{"compound": "SrMg2Zn2In2", "space_group": "#166", "method": "DFT (PBEsol)", "bulk modulus B [GPa]": 44}
{"compound": "PdAu3Al4", "space_group": "#9", "method": "r2SCAN meta-GGA", "heat of formation [eV/atom]": -0.53}